First-principles data

- orthorhombic PtNiSi2 (No. 31), (100) slab, slab thickness = 14.0 Å: DFT-PBEsol near-Fermi-level density of states (DOS, window half-width ≈ 0.2 eV) 0.349 states/eV per atom
- sphalerite (ZnS), (110) slab, slab thickness = 9.5 Å: DFT-PBEsol surface formation energy 0.54 J m-2
- monoclinic TiGe2O6 (No. 5), (001) slab, slab thickness = 17.3 Å: DFT-HSE06 IP 9.57 eV
- cubic Hf4CN3 (No. 221): DFT (LDA) formation energy per atom -1.96 eV/atom